First-principles data

alpha-cristobalite silica in P4<sub>1</sub>2<sub>1</sub>2, no. 92 | PBE | energy relative to the C2221 structure: -0.48 meV/atom